We ran HSE06 with spin-orbit coupling where it matters, averaged at 300 K, over all directions on ordered PtSe0.25S0.75 (P-4m2, No. 115) and found that its mean hole mass in HSE06 is 0.70 mₑ.
We ran HSE06 with spin-orbit coupling where it matters, averaged at 300 K, over all directions on CaY2O4 (Pnma, No. 62) (carriers: both) and found that its mean hole mass in HSE06 is 2.98 mₑ.
We ran HSE06 with spin-orbit coupling where it matters, averaged at 300 K, over all directions on ordered Cd0.75Zn0.25Te (P-43m, No. 215) and found that its mean hole mass in HSE06 is 0.54 mₑ.
When Ga2SnTe (I-42d, No. 122) is calculated with HSE06 with spin-orbit coupling where it matters, averaged at 300 K, over all directions, the mean hole mass in HSE06 is 0.37 mₑ.
When ordered Mg0.6Zn0.4Te (I-4m2, No. 119) is calculated with HSE06 with spin-orbit coupling where it matters, averaged at 300 K, over all directions, the mean hole mass in HSE06 is 0.88 mₑ.
We ran HSE06 with spin-orbit coupling where it matters, averaged at 300 K, over all directions on wurtz-stannite Cu2MgSiS4 and found that its mean hole mass in HSE06 is 1.09 mₑ.
When cubic aluminum monophosphide is calculated with HSE06 with spin-orbit coupling where it matters, averaged at 300 K, over all directions, the mean hole mass in HSE06 is 0.68 mₑ.
We ran HSE06 with spin-orbit coupling where it matters, averaged at 300 K, over all directions on Ag2SnTeSe2 (Cmc2_1, No. 36) and found that its mean hole mass in HSE06 is 0.67 mₑ.
We ran HSE06 with spin-orbit coupling where it matters, averaged at 300 K, over all directions on SrMg2Sb2 (P-3m1, No. 164) and found that its mean hole mass in HSE06 is 0.43 mₑ.
We ran HSE06 with spin-orbit coupling where it matters, averaged at 300 K, over all directions on chalcopyrite zinc tin diphosphide (I-42d, No. 122) and found that its mean hole mass in HSE06 is 0.48 mₑ.
When Cu2ZnSnS4 (Pmn21) is calculated with HSE06 with spin-orbit coupling where it matters, averaged at 300 K, over all directions, the mean hole mass in HSE06 is 0.91 mₑ.
We ran HSE06 with spin-orbit coupling where it matters, averaged at 300 K, over all directions on stannite Cu2CdSiTe4 and found that its mean hole mass in HSE06 is 0.40 mₑ.
When PrCuS2 (P2_1/c, No. 14) is calculated with HSE06 with spin-orbit coupling where it matters, averaged at 300 K, over all directions (remark: without spin-orbit coupling), the mean hole mass in HSE06 is 0.60 mₑ.
We ran HSE06 with spin-orbit coupling where it matters, averaged at 300 K, over all directions on Dy4Te3S4 (C2/m) (remark: without spin-orbit coupling) and found that its mean hole mass in HSE06 is 0.63 mₑ.
We ran HSE06 with spin-orbit coupling where it matters, averaged at 300 K, over all directions on AgCuZnSnTe4 (I-4) and found that its mean hole mass in HSE06 is 0.41 mₑ.
We ran HSE06 with spin-orbit coupling where it matters, averaged at 300 K, over all directions on CuCdGaS3 (Cc, No. 9) (carriers: holes) and found that its mean hole mass in HSE06 is 0.86 mₑ.
We ran HSE06 with spin-orbit coupling where it matters, averaged at 300 K, over all directions on B20 RuGe (P213) and found that its mean hole mass in HSE06 is 1.53 mₑ.
We ran HSE06 with spin-orbit coupling where it matters, averaged at 300 K, over all directions on BiInTe (Pnma, No. 62) and found that its mean hole mass in HSE06 is 0.43 mₑ.
We ran HSE06 with spin-orbit coupling where it matters, averaged at 300 K, over all directions on Ag3SnP7 (P21/m) and found that its mean hole mass in HSE06 is 0.65 mₑ.
We ran HSE06 with spin-orbit coupling where it matters, averaged at 300 K, over all directions on orthorhombic CZGeS and found that its mean hole mass in HSE06 is 0.84 mₑ.
We ran HSE06 with spin-orbit coupling where it matters, averaged at 300 K, over all directions on defect chalcopyrite Hg2SnSe4 and found that its mean hole mass in HSE06 is 0.62 mₑ.
When CdZn4Se5 (I-4m2) is calculated with HSE06 with spin-orbit coupling where it matters, averaged at 300 K, over all directions, the mean hole mass in HSE06 is 0.70 mₑ.
When Cu2ZnSnTeSe3 (Cm, No. 8) is calculated with HSE06 with spin-orbit coupling where it matters, averaged at 300 K, over all directions, the mean hole mass in HSE06 is 0.38 mₑ.
We ran HSE06 with spin-orbit coupling where it matters, averaged at 300 K, over all directions on CuHgInTe3 (C222_1, No. 20) (carriers: holes) and found that its mean hole mass in HSE06 is 0.45 mₑ.
We ran HSE06 with spin-orbit coupling where it matters, averaged at 300 K, over all directions on InGa2N3 (Cmc2_1, No. 36) and found that its mean hole mass in HSE06 is 1.38 mₑ.
When luzonite Ga0.75Al0.25As (P-43m, No. 215) is calculated with HSE06 with spin-orbit coupling where it matters, averaged at 300 K, over all directions, the mean hole mass in HSE06 is 0.42 mₑ.
When BaLaAgTe3 (Pnma, No. 62) is calculated with HSE06 with spin-orbit coupling where it matters, averaged at 300 K, over all directions, the mean hole mass in HSE06 is 0.56 mₑ.
We ran HSE06 with spin-orbit coupling where it matters, averaged at 300 K, over all directions on Cd3PCl3 (P-3m1, No. 164) and found that its mean hole mass in HSE06 is 24.28 mₑ.
When SrCaSn (Pnma, No. 62) is calculated with HSE06 with spin-orbit coupling where it matters, averaged at 300 K, over all directions, the mean hole mass in HSE06 is 0.46 mₑ.
We ran HSE06 with spin-orbit coupling where it matters, averaged at 300 K, over all directions on Ga5P3Te3 (Pmm2, No. 25) and found that its mean hole mass in HSE06 is 0.41 mₑ.
We ran HSE06 with spin-orbit coupling where it matters, averaged at 300 K, over all directions on Cu2HgGeTe3Se (Cm, No. 8) and found that its mean hole mass in HSE06 is 0.35 mₑ.
We ran HSE06 with spin-orbit coupling where it matters, averaged at 300 K, over all directions on Cu2CdSnTe4 (I-42m, No. 121) and found that its mean hole mass in HSE06 is 0.42 mₑ.